| Formula | Space group | Functional | Result |
|---|---|---|---|
| ZnFe5Sc2B2 | P4/mbm | DFT-r2SCAN | site moments (Sc) -0.40 μB; site moments (Zn) -0.06 μB; site moments (B) -0.19 μB |
| Cr2GaTl3Te6 | C2/m | r2SCAN+rVV10 | site moments (Ga) 0.04 μB; site moments (Cr) 3.20 μB |
| VAg2SrS4 | I222 | DFT-r2SCAN | site moments (V) 1.06 μB; site moments (S) -0.04 μB |
| CsRb2PuCl5 | Immm | r2SCAN+rVV10 | site moments (Pu) 5.28 μB |
| Rb5As2I2 | Cmce | r2SCAN+rVV10 | site moments (As) 0.16 μB |
| Au3MnLa2Ge4 | P-4m2 | DFT-r2SCAN | site moments (La) 0.04 μB; site moments (Mn) 3.97 μB |
| Sr3SbO6 | R-3 | DFT-r2SCAN | site moments (O) 0.16 μB |
| Co5Mn2Ti | I4/mmm | DFT-r2SCAN | site moments (Ti) -0.63 μB; site moments (Mn) 3.39 μB |
| AgMn3C4O12 | R32 | r2SCAN+U | site moments (Ag) -0.03 μB; site moments (Mn) 4.05 μB |
| VPu2K3S6 | C2/m | DFT-r2SCAN | site moments (Pu) 4.56 μB; site moments (V) 2.26 μB |
| MnAg2Cs3Cl8 | P-3m1 | r2SCAN+U+rVV10 | site moments (Ag) -0.11 μB; site moments (Mn) 4.18 μB |
| NpMnCuS4 | Imma | DFT-r2SCAN | site moments (Cu) -0.10 μB; site moments (Mn) 3.88 μB; site moments (Np) 2.93 μB |
| PuMnCsF6 | P312 | r2SCAN+U | site moments (Mn) 4.27 μB; site moments (Pu) -4.38 μB; site moments (F) 0.03 μB |
| Mn2NaK3Cl9 | P-3m1 | r2SCAN+U+rVV10 | site moments (Mn) 4.15 μB |
| Ir4RhV5 | P4/mmm | DFT-r2SCAN | site moments (Rh) -0.04 μB |
| NiZrSc3 | C2/m | DFT-r2SCAN | site moments (Ni) 0.08 μB |
| Mn3Ag4Te8 | R-3m | r2SCAN+rVV10 | site moments (Mn) 3.95 μB |
| Ba10NiTi8NbO30 | I4/mmm | r2SCAN+U | site moments (Ni) 1.41 μB |
| Fe8MgSc3 | R3m | DFT-r2SCAN | site moments (Mg) -0.19 μB |
| Al3RuGd2 | P63/mmc | DFT-r2SCAN | site moments (Gd) 7.23 μB; site moments (Ru) -0.21 μB |
| Ni4Co3W | I4/mmm | DFT-r2SCAN | site moments (Ni) 0.51 μB |
| Mn2Ni9In | P4/mmm | DFT-r2SCAN | site moments (Mn) 3.54 μB; site moments (In) -0.03 μB |
| ZrTiSn | Pnma | DFT-r2SCAN | site moments (Ti) 0.88 μB |
| Zn2TiMg | P4/mmm | DFT-r2SCAN | site moments (Ti) 0.79 μB |